- scheelite-type potassium tetraoxoruthenate(VII), +4.5% equibiaxial strain in (110): GGA-PBE (remark: doubtful: the average over energy may be far from the value at the Fermi level itself, and can even change the other way) density of electronic states g(E) within roughly 0.4 eV on either side of the Fermi level 0.543 states/eV per atom, spin polarization near the Fermi level 55.94 %
- ordered Sn0.25Ge0.75Se in Cm: SevenNet-l3i5 (machine-learned potential) average volume per atom 25 Å³/atom
- CsTlVF6 in Imma: r²SCAN maximum local spin moment 1.130 Bohr magnetons
- ordered In0.25Ga0.75Se in P3m1, -1.5% (0001) biaxial strain, out-of-plane dimension fixed: PBEsol+D3 (remark: doubtful) average electron effective mass 0.10 m_0
- MoSSe, two-dimensional crystal: GGA-PBE (remark: doubtful) electron affinity 3.7 eV
- Co3Ni2Ge2Si3 in Cmmm: GGA-PBE density of electronic states g(E) within roughly 0.2 eV on either side of the Fermi level 0.597 states/eV per atom, spin polarization near the Fermi level -15.86 %, maximum local spin moment 0.466 Bohr magnetons
- TiSiN2O in Cc: GGA-PBEsol cell length a 9.543 angstrom, cell parameter along the b axis 5.806 angstrom, cell parameter along the c axis 5.086 angstrom, mass density 2.828 g/cc, mean nearest-neighbor separation 1.710 angstrom, angle β between the conventional lattice vectors a and c 90.10 °
- WS2 in P63/mmc, +4.5% biaxial strain in the (0001) plane, other dimensions held: PBE+D3(BJ) lowest zone-center optical phonon frequency (negative if imaginary) 22.37 1/cm, direction-averaged optical dielectric constant 12.11 [measured: unstrained WS2 (3R, R3m): electronic permittivity 6.8 (along c, from reflectance at 0.83 um, at liquid-nitrogen temperature)]